Calculated properties

Compound, Case, Method, Remark, Result
fluorinated silicate glass (SiOF) containing 7 at.% F (Si36F8O68 cell), "one Xe atom, lowest-energy site in one cell, centered 3.01 Å from the nearest atom of the pristine glass, shortest contact Xe–F 3.14 Å", r2SCAN+rVV10, not checked against measurements; the glass is a bond-switching model, "solution energy (from the free gas, negative if bound) -0.30 eV; zero-point correction to the solution energy 0.01 eV"
α-cristobalite SiO2 (101) with silanol number αOH = 4.9 nm⁻² (single silanols), "C atom (in a molecule with no bond to the surface; bonded to 3 F and C) of intact adsorbed CF3COOH, areal coverage of 0.61 per square nanometer", HSE06 ΔSCF on r2SCAN+rVV10 geometries, not checked against measurements, core-level C 1s binding-energy shift (relative to C bonded to 3 F and C in gaseous CF3COOH) -0.48 eV
anatase-type TiO2 with a clean exposed (101) plane, "ordered monolayer of the phosphonic acid C18H39O3P (R-PO(OH)2 → RPO3H* + H*, R = octadecyl, H* on a surface anion), 2.58 molecules/nm², 1 per cell", r2SCAN+rVV10 on rev-vdW-DF2 geometries, this kind of calculation missed its lab check; such changes were mostly too negative, "change in work function on coating (the step in the vacuum level, with no band bending) -1.33 eV"
the reaction Mo((CH3)3CN)2(HN(CH3)2)N* → Mo((CH3)3CN)2N* + HN(CH3)2* on Mo/N-terminated β-Mo2N(001), -, RPBE//rev-vdW-DF2, this method puts whole depositions too far uphill; the program warned about an electronic state, reaction energy (each species adsorbed separately) -0.83 eV
"Ti-site co-substituted BaTiO3 perovskite (1 Y + 1 Ta, 8-f.u. cell)", "lowest-energy configuration found, relaxed to zero stress, space group Cm", r2SCAN+rVV10, not checked against measurements, effective coordination number of Ti 4.6; largest displacement of Ti from its ideal site 0.27 Å; mean bond length of Ta 1.988 Å; shortest bond of Ta 1.926 Å; effective coordination number of Ta 5.9; largest displacement of Ta from its ideal site 0.09 Å
the coincidence interface of Rh(111) with TiN(001), "matched at 16:11 surface cells, rotated by 4.3°, TiN strained by 2.4% and -0.8%", PBEsol, not checked against measurements; an idealized interface, "work of cleaving inside the Rh, leaving its interfacial layer attached 4.31 J/m²"
Co(0001) with adsorbed AlCl3 and no other surface species or termination layer, molecularly adsorbed at 1.19 per nm², rev-vdW-DF2, "the same calculation in r2SCAN+rVV10 missed its lab check; at best metastable, as a reacted form is lower in r2SCAN+rVV10", adsorption energy (against half a free Al2Cl6 molecule) -1.09 eV
a-InGaZnO4 functionalized with OH at 6.9 groups/nm², "N atom (bonded to 2 C and Sn) of intact adsorbed Sn(NMe2)4, areal coverage of 0.86 per square nanometer", r2SCAN ΔSCF on r2SCAN+rVV10 geometries, "its lab check passed, but had no case like this; one small patch, and a learned potential made the glass; the surface is metastable, as it has a lower form; at best metastable, as a reacted form is lower", "core-level N 1s binding energy (from the vacuum level of the adsorbate-free surface, calibrated to one measured line) 403.05 eV"